Ni7Ag2 (P-31m), neutral Ni vacancy (next to 6 Ag and 6 Ni), 27-atom supercell, Ni-rich conditions / PBEsol / formation energy 0.64 eV
GeSi11C2 (Cm), neutral Si vacancy (site 11 of 11), 28-atom cell, from the pure elements / MS-PBEl (remark: doubtful: it includes the strain energy of another functional's geometry) / formation energy 2.52 eV
Na2GeHfSe4 (P2/m), neutral antisite Hf on the Na sublattice (site 1 of 2), relative to the pure elements, supercell of 32 atoms / PET-OMAD-S (machine-learned potential) / formation energy 1.09 eV
MgCd2SSe2 (Immm), neutral Cd vacancy, relative to the pure elements, supercell of 30 atoms / PBEsol / formation energy 2.32 eV
K2NaMnCl6 (I4/m), neutral K interstitial, relative to the pure elements, supercell of 30 atoms / r2SCAN+rVV10 (remark: doubtful: it includes the strain energy of another functional's geometry) / formation energy -2.23 eV
CdZnS2 (F-43m), neutral S interstitial, relative to the pure elements, supercell of 32 atoms / OFR2 (remark: doubtful: it includes the strain energy of another functional's geometry) / formation energy 1.39 eV
MgPt2Zn2Ga2 (R-3m), neutral antisite Mg on the Ga sublattice, relative to the pure elements, supercell of 28 atoms / HSE06 (remark: doubtful: it includes the strain energy of another functional's geometry) / formation energy 0.01 eV
Ba4PdSeI2 (P2/m), neutral antisite Se on the I sublattice (site 1 of 2), relative to the pure elements, supercell of 32 atoms / r2SCAN / formation energy -1.01 eV
Y2TaPd9 (P4/mmm), neutral Pd vacancy (site 4 of 4), relative to the pure elements, supercell of 24 atoms / PBEsol / formation energy 2.32 eV
Cd6S4SeTe (P3m1), neutral Cd vacancy (site 4 of 6), relative to the pure elements, supercell of 36 atoms / r2SCAN / formation energy 3.60 eV
K2BaTa3O9 (P-3m1), neutral Ba interstitial, relative to the pure elements, supercell of 30 atoms / rVV10 (remark: doubtful: it includes the strain energy of another functional's geometry) / formation energy 5.48 eV
Ga6AlAs4Sb3 (P1), neutral antisite As on the Sb sublattice (site 3 of 3), relative to the pure elements, supercell of 28 atoms / SevenNet-l3i5+D3(BJ) (machine-learned potential) / formation energy -0.45 eV
PdSn6Bi2 (P31m), neutral Sn vacancy (2-fold site), relative to the pure elements, supercell of 27 atoms / PBEsol / formation energy 0.67 eV
In3Al3P5As (P1), neutral P vacancy (site 2 of 5), relative to the pure elements, supercell of 24 atoms / SevenNet-l3i5+D3(BJ) (machine-learned potential) / formation energy 2.95 eV
Ti6CN2O3 (P-1), neutral Ti vacancy (next to 1 C, 2 N and 3 O), relative to the pure elements, supercell of 36 atoms / LDA (remark: doubtful: it includes the strain energy of another functional's geometry) / formation energy 2.62 eV
LaNiBi (F-43m), neutral antisite Ni on the Bi sublattice, relative to the pure elements, supercell of 24 atoms / HSE06 (remark: doubtful: it includes the strain energy of another functional's geometry) / formation energy 3.80 eV
MnGa4Al (I4/mcm), neutral antisite Al on the Mn sublattice, relative to the pure elements, supercell of 24 atoms / HSE06 (remark: doubtful: it includes the strain energy of another functional's geometry) / formation energy 0.47 eV
MoIr4Cu3Al4 (C2), neutral Al vacancy (next to 5 Al, 5 Cu and 2 Ir), relative to the pure elements, supercell of 36 atoms / r2SCAN / formation energy 1.86 eV
Hg2Zn3Se5 (Cm), neutral antisite Zn on the Hg sublattice (site 2 of 2), relative to the pure elements, supercell of 30 atoms / HSE06 / formation energy -1.24 eV
Sc6As5Se (C2/m), neutral antisite Se on the As sublattice (site 3 of 3), relative to the pure elements, supercell of 36 atoms / HSE06 (remark: doubtful: it includes the strain energy of another functional's geometry) / formation energy -0.51 eV
GaAlS3 (R32), neutral Al interstitial, 70-atom cell, from the pure elements / optB88-vdW (remark: doubtful: it includes the strain energy of another functional's geometry) / formation energy 1.08 eV
Nb3V2C2N3 (P3m1), neutral C vacancy (next to 3 Nb and 3 V), 40-atom cell, from the pure elements / SCAN+rVV10 (remark: doubtful: it includes the strain energy of another functional's geometry) / formation energy 1.41 eV
Ca2Cu3ZnGa4 (P-4m2), neutral antisite Ga on the Cu sublattice (5-fold site), relative to the pure elements, supercell of 30 atoms / r2SCAN / formation energy -0.28 eV
La2PdSi3 (P6/mmm), neutral Pd vacancy, relative to the pure elements, supercell of 24 atoms / PET-MAD-S 1.6 (machine-learned potential) / formation energy 1.98 eV